Computed values

monoclinic Cu2OS [P21/m]; PBEsol; average distance from the Cu site to its 8 nearest neighbors: 2.423 angstrom